First-principles data

Within r²SCAN+rVV10 on rev-vdW-DF2 geometries, an ordered monolayer of the aminosilane C16H37NSi (O-H* + R-SiMe2(NMe2) → O-SiMe2R* + HNMe2, R = dodecyl) on hydroxylated rutile SnO2(110), with 4.7 terminal OH and 4.7 bridging OH per nm² (3.11 molecules/nm², 2 per cell) (remark: this kind of calculation missed its lab check; sensitive to the slab's thickness; such changes were mostly too negative) is found to have a ΔWF upon coating (vacuum-level offset, band bending not included) of -0.33 eV.

Co (Fm-3m, #225) (under [110] uniaxial tensile stress) was studied in r²SCAN, where its true tensile stress at 1% strain equals 2.77 GPa, its true tensile stress at 2.5% strain equals 6.07 GPa and its true tensile stress at 5% strain equals 9.90 GPa.

Within PBE0-D3(BJ)//ωB97X-D3(BJ), the gas-phase dissociative electron attachment e⁻ + NiF(iPr-amd) → NiF⁻ + iPr-amd (iPr-amd: N,N'-diisopropylacetamidinato) (remark: not checked against measurements; a ground state's spin is unsure) is found to have a thermochemical reaction threshold ΔE(0 K) of 2.46 eV.

An O atom (bonded to 2 Ga and 1 Zn at 1.83 to 1.95 Å) in a-Ga-Zn-O (cation ratio Ga:Zn = 2:1) (quenched sample no. 4, free of defects) was studied in HSE06 on r²SCAN geometries (remark: such values missed their lab check; a learned potential made the glass), where its ¹⁷O quadrupole coupling constant (C_Q) equals 6.29 MHz.